Cl on the Cu site at the (112)[1-10] symmetric tilt grain boundary of θ-CuAl2, with 1.21 solute atoms per square nanometre by RPBE (remark: not checked against measurements; may include another fault beside the boundary; a lower structure may exist) => segregation energy at the most favorable site relative to the corresponding bulk CuAl2 site, negative if segregating -1.62 eV